{"formula": "TiN", "sg": "Fm-3m", "case": "A step (close-packed, with a square microfacet) on the Ti-ended (111) surface, unreconstructed, one layer high, from the vicinal (112) surface with terraces 6.9 Å wide, second lowest-energy edge termination in PBEsol at midway chemical potentials, whose least coordinated atom is Ti with 3 neighbours, with 0.33 more N atoms per period than the crystal and its terraces would have", "xc": "DFT (PBEsol)", "reduction in step energy per period due to relaxation [meV]": 246, "broken-bond count per step-edge repeat length (terrace contribution subtracted, neighbour cut-off 2.53 Å)": 0.00, "repeat distance along the step [angstrom]": 2.98, "step height h [angstrom]": 2.43}
{"formula": "Ni", "sg": "Fm-3m", "case": "A step (close-packed, with a square microfacet) on the (111) surface, unreconstructed, one layer high, from the vicinal (112) surface with terraces 5.7 Å wide", "xc": "DFT (PBEsol)", "reduction in step energy per period due to relaxation [meV]": 47, "broken-bond count per step-edge repeat length (terrace contribution subtracted, neighbour cut-off 2.94 Å)": 2, "repeat distance along the step [angstrom]": 2.45, "step height h [angstrom]": 2.00}
{"formula": "W", "sg": "Im-3m", "case": "[01-1] step (for a miscut toward (111)) on the (211) surface, obtained from the unreconstructed stepped (433) surface with single-layer steps and 6.4 Å terraces", "xc": "DFT (PBEsol)", "reduction in step energy per period due to relaxation [meV]": 194, "broken-bond count per step-edge repeat length (terrace contribution subtracted, neighbour cut-off 3.28 Å)": 1.33, "repeat distance along the step [angstrom]": 4.46, "step height h [angstrom]": 1.29}